Q: What does r²SCAN+U give for Cr1 F4 Li1 (I41md)?
A: The conduction-band effective mass is 9.40 m0.

Q: What does r2SCAN give for Cu1 Rh5 Sc6 (Immm)?
A: The average volume of scandium atoms by Bader partitioning is 10.3 Å3, the average volume of rhodium atoms by Bader partitioning is 23.7 Å3 and the average volume of copper atoms by Bader partitioning is 19.0 Å3.

Q: What does r²SCAN+rVV10 give for Bi4 Ca1 Sc1 Y2 (P2/m)?
A: The ρ × λ (worst axis) is 40.6 ×10⁻¹⁶ Ω m².

Task: estimate the r2SCAN result for Na3 Np1 Se6 V2 (C2/m).
Answer: Np 6d PDOS per atom integrated over occupied states 2.3, Np 5f PDOS per atom integrated over occupied states 4.0, occupied Np 5f band center relative to the Fermi level -1.07 eV, V 3d PDOS per atom integrated over occupied states 3.6, occupied V 3d band center relative to the Fermi level -1.34 eV and Se 4p PDOS per atom integrated over occupied states 4.8

Task: estimate the r2SCAN result for La1 Na3 Pu2 S6 (C2/m).
Answer: net magnetic moment μ 0.83 Bohr magnetons per atom

Task: estimate the r²SCAN+U+rVV10 shifted to the HSE06 gap result for Cr1 F6 Sn2 (P-1).
Answer: refractive index at 589 nm in a direction 36° from the a axis 1.78, n (λ = 589 nm, E at 44° to c) 1.79 and index of refraction at 31° to the b-axis for a wavelength of 589 nm 1.94

Task: estimate the r2SCAN result for Bi2 Na2 Rb3 Tl1 (P3m1).
Answer: electronic band gap at the r2SCAN level without SOC 0.69 eV

Q: What does r2SCAN give for Ga2 Ni6 Tb3 (Im-3m)?
A: The absorption cross section per unit volume of a small sphere in water from 400 to 700 nm is 18 μm²/μm³ and the absorption cross section per unit volume of a small sphere in water from 700 to 1350 nm is 3.9 μm²/μm³.

Q: What does r2SCAN give for Am2 Nb1 O6 Yb1 (P21/c) (remark: One compound that might be among its lowest competing phases, Yb5Am11O24 (structure by analogy, space group P1, with 40 atoms in its primitive cell), went uncalculated, so the energy above the hull may be too low)?
A: The E_hull is 0.0 meV atom⁻¹.

Task: estimate the r2SCAN result for Sc4NiPt2 (R-3m).
Answer: interband ε_2 at 0.5 eV 38, interband ε_2 at 0.75 eV 36, interband ε_2 at 1 eV 38, interband ε_2 at 1.25 eV 26, interband ε_2 at 1.5 eV 21 and interband ε_2 at 2 eV 9.5

Task: estimate the r2SCAN result for Cu1 Pd2 Pt9 (P4/mmm).
Answer: ρ × λ (worst axis) 7.99 ×10⁻¹⁶ Ω m² and transport spin polarisation 2 %

Task: estimate the r²SCAN shifted to the HSE06 gap with spin–orbit coupling result for Rb2Mg2BiSb (P4mm).
Answer: n(E ⊥ c) at 589 nm 3.59 and refractive index at 589 nm for light polarized along c 3.36

Task: estimate the r²SCAN+U result for Co1 Mn3 Ni2 O24 P6 (P1).
Answer: compression modulus 151 GPa

Q: What does r2SCAN give for In5 Sn6 (C2/m)?
A: The In 5s PDOS per atom integrated over occupied states is 1.3, the occupied In 5s band center relative to the Fermi level is -4.96 eV, the In 5p PDOS per atom integrated over occupied states is 1.8, the occupied In 5p band center relative to the Fermi level is -3.82 eV, the Sn 5s PDOS per atom integrated over occupied states is 1.5 and the occupied Sn 5s band center relative to the Fermi level is -6.84 eV.

Q: What does r²SCAN+U give for Ba2 Cr7 O14 (R-3m)?
A: The zz component of the Ba electric-field-gradient tensor in its principal axis system is 0.02 ×10²¹ V/m².

Q: What does r2SCAN give for Ag1 Au1 Ca4 N1 (Cmcm)?
A: The average volume of calcium atoms by Bader partitioning is 15.1 Å3, the average volume of silver atoms by Bader partitioning is 45.9 Å3, the average volume of gold atoms by Bader partitioning is 46.8 Å3 and the average volume of nitrogen atoms by Bader partitioning is 19.1 Å3.

Q: What does r²SCAN+rVV10 give for Ge3 P1 Se3 Y8 (R-3m)?
A: The density of states at the Fermi level is 0.30 per eV per atom.

Task: estimate the r2SCAN result for Ga1 Zr1 (I41/amd).
Answer: unscreened free-electron (Drude) plasma energy 3.25 eV, minimum unscreened plasma energy over polarizations 2.16 eV, lowest volume plasmon energy E_p 15.89 eV, solar absorptance α_s (opaque) 49 %, daylight transmission at 10 nm thickness 32 % and bandwidth of hyperbolic dispersion 0.00 eV

Task: estimate the r2SCAN result for B1 Mn1 W1 (Pnma).
Answer: calculated electronic band gap 0.00 eV

Task: estimate the r²SCAN+U+rVV10 result for Br8 Co1 Fe2 K1 (P1).
Answer: E_hull 79 meV atom⁻¹ and ρ_calc 3.89 g/cm³

Task: estimate the r2SCAN result for Au1 In1 Mg3 (C2/m).
Answer: cell volume per atom 21.5 Å³/atom

Q: What does r²SCAN+rVV10 give for Ac1 Ce1 S4 Tl2 (P2/m)?
A: The VBM offset between the two spin channels is 1.01 eV and the spin splitting between the conduction band edges is 0.38 eV.

Task: estimate the r²SCAN+rVV10 result for Ba2 Se6 Tl2 U1 (C2/m).
Answer: E_hull 81 meV atom⁻¹, cohesion energy 4.23 eV per atom, ρ_calc 6.09 g/cm³ and formation energy per atom including spin-orbit coupling -1.374 eV per atom

Q: What does r2SCAN give for Pd1 Sn1 Sr2 (Amm2)?
A: The bandwidth of hyperbolic dispersion is 0.30 eV and the interband ε_2 averaged over 800–2500 nm is 12.